First-principles data

HCOOH* → HCOO* + H* on Ru(10-15) precovered with 8.9 CO/nm², 1.35 nm² of surface per periodic cell / rev-vdW-DF2 (remark: this method missed its lab check on clean surfaces' barriers; the layer rearranges into a higher form than its reference, and a lower one may exist; the search may have missed a lower arrangement of the layer) / E_a from the adsorbed reactant: 0.54 eV